DFT results

* NbO$_{6}$Sb$_{2}$ (No. 61): DFT (r2SCAN) cell volume per atom 13.7 Å³/atom
* Be$_{2}$CdN$_{2}$ (No. 164), with the lattice vectors of MgBe$_{2}$N$_{2}$: rSCAN hole effective mass (harmonic mean over directions) 0.553 m_e